Computed values

In$_{4}$P$_{2}$AsSb (P3m1) by PET-OMat-S (machine-learned potential) => ΔH$_{f}$ -0.16 eV atom⁻¹
Ti$_{2}$Ni (I4/mmm), +1.2% biaxial strain in the (001) plane by PBEsol => density of electronic states g(E) within roughly 0.2 eV on either side of the Fermi level 0.740 states/eV per atom, mean Fermi velocity ⟨v$_{F}$⟩ 3.484 10⁵ m/s, total energy per atom referenced to zero strain 1.976 meV atom⁻¹, average in-plane normal stress (+ tensile, − compressive) 2.280 GPa
chalcopyrite BeGeN$_{2}$, +0.8% biaxial strain in the (100) plane by PET-MAD-S 1.6 (machine-learned potential) => total energy per atom referenced to zero strain 1.356 meV atom⁻¹, average in-plane normal stress (+ tensile, − compressive) 2.855 GPa
ordered Cs$_{1.5}$Rb$_{0.5}$Te (P$\bar{4}$m2), -1.5% biaxial strain in the (001) plane by PBEsol => ε(0) 6.1
Cs$_{4}$Au$_{2}$SbP (Amm2) by r²SCAN => ε(0) 12.9
Ca$_{3}$MoO$_{6}$ (R3) by PBEsol (remark: without LO-TO splitting) => highest optical phonon frequency at Γ 761 cm^-1
K₂AsBr₅ (C2, #5) by MACE-MPA-0 (machine-learned potential) (remark: without LO-TO splitting) => highest optical phonon frequency at Γ 223 cm^-1
Li$_{3}$Tl (Fm$\bar{3}$m), +0.5% biaxial strain in the (111) plane by r²SCAN => density of electronic states g(E) within roughly 0.2 eV on either side of the Fermi level 0.366 states/eV per atom, mean Fermi velocity ⟨v$_{F}$⟩ 9.050 10⁵ m/s, total energy per atom referenced to zero strain 0.180 meV atom⁻¹, average in-plane normal stress (+ tensile, − compressive) 0.305 GPa